formula, symmetry, case, functional, remark, DOS near EF (about ±0.4 eV) [states/eV per atom]
cubic Ba4Bi3, "I-43d, #220", "substitutional lead on the bismuth site (PbBi), 1 in 12", PBEsol, doubtful, 0.652